ordered Ge$_{0.75}$Sn$_{0.25}$ (P$\bar{3}$m1, trigonal), P dopant on a Sn site, sublattice concentration 1/8 by DFT (PBEsol) => length of lattice vector a 4.156 angstrom, c 13.55 angstrom, average distance from the dopant site to its 4 nearest neighbors 2.500 angstrom, volume change per atom -1.463 %